Computed values

Q: What does r2SCAN give for ZnPtSc2 (P4/mmm)?
A: The per-atom electron population of the occupied Sc(3d) states is 2.0, the occupied Sc 3d band center relative to the Fermi level is -2.24 eV, the per-atom electron population of the occupied Pt(5d) states is 9.0, the occupied Pt 5d band center relative to the Fermi level is -3.82 eV, the per-atom electron population of the occupied Zn(3d) states is 9.9 and the occupied Zn 3d band center relative to the Fermi level is -7.27 eV.

Q: What does r2SCAN+U give for Sr2FeIrO6 (P21/c)?
A: The per-atom electron population of the occupied Fe(3d) states is 5.7, the occupied Fe 3d band center relative to the Fermi level is -6.44 eV, the per-atom electron population of the occupied Ir(5d) states is 6.3, the occupied Ir 5d band center relative to the Fermi level is -4.75 eV, the per-atom electron population of the occupied O(2p) states is 5.1 and the occupied O 2p band center relative to the Fermi level is -3.74 eV.

Q: What does r2SCAN give for Pa2GeSbH2 (P-3m1)?
A: The per-atom electron population of the occupied Pa(6d) states is 3.0, the per-atom electron population of the occupied Pa(5f) states is 1.6, the Pa 5f-band center vs. VBM (occupied states) is -1.27 eV, the per-atom electron population of the occupied Ge(4s) states is 1.2, the Ge 4s-band center vs. VBM (occupied states) is -8.12 eV and the per-atom electron population of the occupied Ge(4p) states is 2.6.

Task: estimate the r2SCAN result for RuNi2V (I-4m2).
Answer: per-atom electron population of the occupied V(3d) states 3.9, occupied V 3d band center relative to the Fermi level -2.24 eV, per-atom electron population of the occupied Ni(3d) states 8.8, occupied Ni 3d band center relative to the Fermi level -2.25 eV, per-atom electron population of the occupied Ru(4d) states 7.4 and occupied Ru 4d band center relative to the Fermi level -2.92 eV

Q: What does r2SCAN give for ZnNi8 (I4/mmm)?
A: The per-atom electron population of the occupied Ni(3d) states is 8.8, the occupied Ni 3d band center relative to the Fermi level is -2.15 eV, the per-atom electron population of the occupied Zn(3d) states is 10 and the occupied Zn 3d band center relative to the Fermi level is -7.40 eV.

Q: What does r2SCAN give for BiCeLi2S4 (P2/m)?
A: The per-atom electron population of the occupied S(3p) states is 4.8 and the S 3p-band center vs. VBM (occupied states) is -3.37 eV.

Q: What does r2SCAN give for In5Zn2La5 (C2/m)?
A: The per-atom electron population of the occupied La(5d) states is 2.2, the occupied La 5d band center relative to the Fermi level is -1.65 eV, the per-atom electron population of the occupied La(4f) states is 0.1, the occupied La 4f band center relative to the Fermi level is -1.01 eV, the per-atom electron population of the occupied Zn(3d) states is 9.9 and the occupied Zn 3d band center relative to the Fermi level is -7.43 eV.

Task: estimate the r2SCAN result for GaInMgF6 (P312).
Answer: per-atom electron population of the occupied In(5s) states 1.9, In 5s-band center vs. VBM (occupied states) -0.84 eV, per-atom electron population of the occupied In(5p) states 0.3, In 5p-band center vs. VBM (occupied states) -4.39 eV, per-atom electron population of the occupied Ga(4s) states 0.4 and Ga 4s-band center vs. VBM (occupied states) -7.49 eV

Q: What does r2SCAN give for Na5GaPb2 (P21/m)?
A: The per-atom electron population of the occupied Ga(4s) states is 1.3, the Ga 4s-band center vs. VBM (occupied states) is -6.11 eV, the per-atom electron population of the occupied Ga(4p) states is 2.2, the Ga 4p-band center vs. VBM (occupied states) is -2.43 eV, the per-atom electron population of the occupied Pb(6s) states is 1.6 and the Pb 6s-band center vs. VBM (occupied states) is -8.36 eV.

Task: estimate the r2SCAN+rVV10 result for FrCaBiCl6 (P312).
Answer: per-atom electron population of the occupied Bi(6s) states 2.0, Bi 6s-band center vs. VBM (occupied states) -8.59 eV, per-atom electron population of the occupied Bi(6p) states 1.8, per-atom electron population of the occupied Cl(3p) states 5.6 and Cl 3p-band center vs. VBM (occupied states) -1.44 eV

Q: What does r2SCAN give for PdNb2Ta2 (Fmmm)?
A: The per-atom electron population of the occupied Ta(5d) states is 4.0, the occupied Ta 5d band center relative to the Fermi level is -1.76 eV, the per-atom electron population of the occupied Nb(4d) states is 4.2, the occupied Nb 4d band center relative to the Fermi level is -1.92 eV, the per-atom electron population of the occupied Pd(4d) states is 9.2 and the occupied Pd 4d band center relative to the Fermi level is -3.44 eV.

Task: estimate the r2SCAN result for PdY6P2Se3 (C2/m).
Answer: per-atom electron population of the occupied Y(4d) states 2.0, per-atom electron population of the occupied Pd(4d) states 9.3, occupied Pd 4d band center relative to the Fermi level -3.64 eV, per-atom electron population of the occupied P(3p) states 4.0, occupied P 3p band center relative to the Fermi level -3.25 eV and per-atom electron population of the occupied Se(4p) states 4.7

Task: estimate the r2SCAN result for GeOSe (I212121).
Answer: per-atom electron population of the occupied Ge(4s) states 0.9, Ge 4s-band center vs. VBM (occupied states) -8.92 eV, per-atom electron population of the occupied Ge(4p) states 1.3, Ge 4p-band center vs. VBM (occupied states) -4.51 eV, per-atom electron population of the occupied O(2p) states 5.0 and O 2p-band center vs. VBM (occupied states) -3.95 eV

Q: What does r2SCAN give for CoU (I213)?
A: The per-atom electron population of the occupied U(6d) states is 3.0, the occupied U 6d band center relative to the Fermi level is -3.03 eV, the per-atom electron population of the occupied U(5f) states is 3.0, the occupied U 5f band center relative to the Fermi level is -1.50 eV, the per-atom electron population of the occupied Co(3d) states is 7.7 and the occupied Co 3d band center relative to the Fermi level is -2.28 eV.

Task: estimate the r2SCAN+rVV10 result for SnLa4As2Te (P2/m).
Answer: per-atom electron population of the occupied La(5d) states 2.0, per-atom electron population of the occupied La(4f) states 0.1, occupied La 4f band center relative to the Fermi level -1.60 eV, per-atom electron population of the occupied Sn(5s) states 1.4, occupied Sn 5s band center relative to the Fermi level -6.47 eV and per-atom electron population of the occupied Sn(5p) states 3.0

Q: What does r2SCAN give for Zn11ZrMg (C2/m)?
A: The per-atom electron population of the occupied Zr(4d) states is 3.9, the occupied Zr 4d band center relative to the Fermi level is -1.81 eV, the per-atom electron population of the occupied Zn(3d) states is 10 and the occupied Zn 3d band center relative to the Fermi level is -7.91 eV.

Q: What does r2SCAN give for AlIr2TiLa (I-4m2)?
A: The per-atom electron population of the occupied La(5d) states is 2.1, the occupied La 5d band center relative to the Fermi level is -2.86 eV, the per-atom electron population of the occupied La(4f) states is 0.2, the occupied La 4f band center relative to the Fermi level is -2.32 eV, the per-atom electron population of the occupied Ti(3d) states is 2.8 and the occupied Ti 3d band center relative to the Fermi level is -2.44 eV.

Task: estimate the r2SCAN result for Sc4Rh2Pd3 (P-3m1).
Answer: per-atom electron population of the occupied Sc(3d) states 1.7, occupied Sc 3d band center relative to the Fermi level -2.59 eV, per-atom electron population of the occupied Rh(4d) states 8.5, occupied Rh 4d band center relative to the Fermi level -2.64 eV, per-atom electron population of the occupied Pd(4d) states 9.3 and occupied Pd 4d band center relative to the Fermi level -3.43 eV

Task: estimate the r2SCAN result for Sr2IrAgC (P4/mmm).
Answer: per-atom electron population of the occupied Ir(5d) states 8.0, occupied Ir 5d band center relative to the Fermi level -2.55 eV, per-atom electron population of the occupied Ag(4d) states 9.9, occupied Ag 4d band center relative to the Fermi level -4.80 eV, per-atom electron population of the occupied C(2p) states 3.6 and occupied C 2p band center relative to the Fermi level -3.19 eV

Q: What does r2SCAN give for AlIn7 (Fm-3m)?
A: The per-atom electron population of the occupied In(5s) states is 1.3, the occupied In 5s band center relative to the Fermi level is -4.56 eV, the per-atom electron population of the occupied In(5p) states is 1.7, the occupied In 5p band center relative to the Fermi level is -3.81 eV, the per-atom electron population of the occupied Al(3p) states is 1.7 and the occupied Al 3p band center relative to the Fermi level is -3.51 eV.

Q: What does r2SCAN give for Y5Co5Ga (Cmcm)?
A: The per-atom electron population of the occupied Y(4d) states is 2.1, the occupied Y 4d band center relative to the Fermi level is -1.95 eV, the per-atom electron population of the occupied Co(3d) states is 7.8, the occupied Co 3d band center relative to the Fermi level is -2.17 eV, the per-atom electron population of the occupied Ga(4s) states is 1.2 and the occupied Ga 4s band center relative to the Fermi level is -6.98 eV.

Q: What does r2SCAN+rVV10 give for C18H18N8NiO2 (P-1)?
A: The per-atom electron population of the occupied N(2p) states is 3.8, the N 2p-band center vs. VBM (occupied states) is -4.22 eV, the per-atom electron population of the occupied H(1s) states is 0.7 and the H 1s-band center vs. VBM (occupied states) is -6.19 eV.

Task: estimate the r2SCAN result for AuCuLa2 (Pmn21).
Answer: per-atom electron population of the occupied Au(5d) states 9.5 and occupied Au 5d band center relative to the Fermi level -5.24 eV

Q: What does r2SCAN give for Ga3Mn4Cr2N3 (C2/c)?
A: The per-atom electron population of the occupied Ga(4p) states is 2.3, the occupied Ga 4p band center relative to the Fermi level is -3.82 eV, the per-atom electron population of the occupied N(2p) states is 4.3 and the occupied N 2p band center relative to the Fermi level is -5.33 eV.

Q: What does r2SCAN give for Fe2La3Ge7 (Cmmm)?
A: The per-atom electron population of the occupied La(5d) states is 2.3, the occupied La 5d band center relative to the Fermi level is -2.90 eV, the per-atom electron population of the occupied La(4f) states is 0.2, the occupied La 4f band center relative to the Fermi level is -1.66 eV, the per-atom electron population of the occupied Fe(3d) states is 6.8 and the occupied Fe 3d band center relative to the Fermi level is -2.55 eV.

Task: estimate the r2SCAN result for InIr2Mg3La3 (P-62m).
Answer: per-atom electron population of the occupied In(5s) states 1.4, occupied In 5s band center relative to the Fermi level -5.92 eV, per-atom electron population of the occupied In(5p) states 3.3 and occupied In 5p band center relative to the Fermi level -1.88 eV

Q: What does r2SCAN give for Ni14GeSb (P4/mmm)?
A: The per-atom electron population of the occupied Sb(5s) states is 1.6, the occupied Sb 5s band center relative to the Fermi level is -11.22 eV, the per-atom electron population of the occupied Sb(5p) states is 3.6 and the occupied Sb 5p band center relative to the Fermi level is -5.56 eV.

Task: estimate the r2SCAN+U result for CrZnNaF6 (P-31c).
Answer: per-atom electron population of the occupied Zn(3d) states 10, Zn 3d-band center vs. VBM (occupied states) -3.87 eV, per-atom electron population of the occupied Cr(3d) states 3.9, Cr 3d-band center vs. VBM (occupied states) -1.93 eV, per-atom electron population of the occupied F(2p) states 5.7 and F 2p-band center vs. VBM (occupied states) -3.62 eV

Task: estimate the r2SCAN result for ZnPt2W (P4/mmm).
Answer: per-atom electron population of the occupied W(5d) states 5.0, occupied W 5d band center relative to the Fermi level -3.47 eV, per-atom electron population of the occupied Pt(5d) states 9.0, occupied Pt 5d band center relative to the Fermi level -4.36 eV, per-atom electron population of the occupied Zn(3d) states 10 and occupied Zn 3d band center relative to the Fermi level -7.78 eV

Task: estimate the r2SCAN+rVV10 result for HgBiN (C2/m).
Answer: per-atom electron population of the occupied Bi(6s) states 1.9, occupied Bi 6s band center relative to the Fermi level -11.21 eV, per-atom electron population of the occupied Bi(6p) states 3.6, occupied Bi 6p band center relative to the Fermi level -2.57 eV, per-atom electron population of the occupied Hg(5d) states 9.9 and occupied Hg 5d band center relative to the Fermi level -7.45 eV

Task: estimate the r2SCAN+rVV10 result for NdSb2 (Cmce).
Answer: per-atom electron population of the occupied Nd(5d) states 2.2, occupied Nd 5d band center relative to the Fermi level -2.27 eV, per-atom electron population of the occupied Sb(5s) states 1.6, occupied Sb 5s band center relative to the Fermi level -9.04 eV, per-atom electron population of the occupied Sb(5p) states 3.4 and occupied Sb 5p band center relative to the Fermi level -2.38 eV

Q: What does r2SCAN+rVV10 give for Cs2CoPd2Se4 (Fmmm)?
A: The per-atom electron population of the occupied Cs(5p) states is 6.0, the Cs 5p-band center vs. VBM (occupied states) is -9.03 eV, the per-atom electron population of the occupied Co(3d) states is 7.7, the Co 3d-band center vs. VBM (occupied states) is -1.65 eV, the per-atom electron population of the occupied Pd(4d) states is 9.0 and the Pd 4d-band center vs. VBM (occupied states) is -2.89 eV.